- cubic gallium arsenide, defect pair of As on the Ga site and a Be-for-Ga substitution, charge 0, Cs symmetry, local vibrational mode: the 3rd highest of 3: r2SCAN mode kinetic energy fraction on the defect Be 0.93, mode kinetic energy fraction on As at 2.30 Å from the defect's Be 0.03, mode kinetic energy fraction on As at 2.29 Å from the defect's Be 0.02, angle of the mode eigenvector to a ⟨110⟩ axis at the defect's beryllium atom 13 °
- tetragonal (P42/nmc) HfO₂ co-doped with 6.25 at.% Si and 6.25 at.% Ti (cation basis), σ = 0, single SQS configuration, Hf₂₈Si₂Ti₂O₆₄: r2SCAN (remark: not checked against measurements; the tetragonal cell is distorted, and is tetragonal only on average; the cell is held, and may deform if free) mean high-frequency relative permittivity 4.72
- pristine (0001) facet of Ti, ordered monolayer of the thiol C18H38S (R-SH → RS* + ½ H2, R = octadecyl): optB88-vdW on rev-vdW-DF2 geometries (remark: this kind of calculation missed its lab check; r2SCAN+rVV10's magnetism here may be an artefact; at one density or more, without spin, though the layer may be magnetic) surface density that minimises the energy per adsorbed molecule (3.85, 4.49 and 5.39 compared) 3.85 molecules/nm²
- GaN:Ca,Hf (8.33 and 8.33 cat%, respectively), layered hexagonal structure with the layers fixed flat, in-plane lattice fixed to that of wurtzite (0001) at -2% biaxial strain, one Ga₄₀Ca₄Hf₄N₄₈ special quasirandom structure: HSE06 on r²SCAN+rVV10 geometries (remark: not checked against measurements) energy relative to the wurtzite film 542.3 meV per formula unit
- substitutional Hf on the W site in amorphous W₂C, average over sites: PBEsol on r²SCAN geometries (remark: not checked against measurements; a learned potential made the glass; sites were chosen for an easy hop of the host's atom) vacancy binding energy, Eb, with a neighbouring W vacancy (positive if attractive) 0.19 eV, migration energy for exchange with a neighbouring W vacancy 0.46 eV, vacancy-mechanism activation energy referenced to W self-diffusion, ΔEm − Eb with Eb positive for attraction -0.66 eV
- β-Si3N4 (P63/m), C on Si's site next to Ti on Si's site, net spin 1 μB at charge -1 and 0 μB at charge -2, in a metastable form at charge -1: r2SCAN (remark: the spin is unsure; such barriers missed their lab check, and real ones can be far lower) classical electron capture barrier at charge -1 from the configuration coordinate diagram 0.27 eV, Marcus electron-capture barrier, q = -1 0.14 eV, Marcus barrier for valence-band hole capture by the -2 charge state 0.42 eV
- amorphous In-Ga-O with In:Ga = 1:2, O atom (bonded to 1 In and 2 Ga; 2.96 Å from the defect) at an O vacancy holding one H (charge -1; as H on metal; the missing O was bonded to 3 Ga; nearest metals Ga at 1.6 Å, Ga at 2.1 Å, Ga at 2.9 Å, In at 3.1 Å and In at 3.4 Å): LAK on r²SCAN geometries (remark: such values missed their lab check; a learned potential made the glass; metals trap two of the electrons, and in HSE06 such forms are almost never as stable as charge +1; includes a lasting rearrangement of the glass; the sign means little, as η is near 1) oxygen-17 quadrupolar coupling C_Q -3.22 MHz
- alpha-Ga2O3 (R-3c), interstitial Al, charge +3, no free-carrier scattering, 1e20 defects/cm³, averaged over directions: HSE06 (partly with r²SCAN force constants) + T-matrix and Boltzmann transport (remark: the same calculation in r2SCAN missed its lab check on dopants that give free carriers; the defect's scattering is probably a little low) lattice thermal conductivity at room temperature with a boundary scattering length of 20 nm 4.63 W m⁻¹ K⁻¹, lattice thermal conductivity at room temperature with a boundary scattering length of 100 nm 6.45 W m⁻¹ K⁻¹, lattice thermal conductivity at room temperature with a boundary scattering length of 1000 nm 9.08 W m⁻¹ K⁻¹